DFT results

- clean Ir(111) surface, surface Ir atom (bonded to H and 9 Ir; 0.1 Å above the adsorbate-free surface's top heavy atom) beside the adsorbed product of the step H2O → OH* + H* (H2O dissociates at a bond to H), adsorbate coverage of 0.98 per nm²: r2SCAN+rVV10 (remark: the product may have lower forms) bond length d(Ir-H) 1.59 angstrom, minimum bond distance r_min(Ir–Ir) 2.68 angstrom, upper end of the Ir–Ir bond-length range 2.75 angstrom